DFT results

Formula & Theory & Remark & Specific resistance [fΩ m²] & Mean reflection coefficient for electrons [%] & Areal Landauer conductance [×10¹⁵ S/m²] \\
\hline
Σ61 (954)[-111] symmetric tilt grain boundary in bcc W & r²SCAN + Landauer transport & this method missed its lab check; may not be converged & 1.15 & 49.0 & 0.4261 \\
Σ3 (112)[1-10] symmetric tilt grain boundary (coherent twin) in bcc Mo & PBEsol + Landauer transport & the same calculation in r2SCAN missed its lab check & 0.641 & 44.3 & 0.6905 \\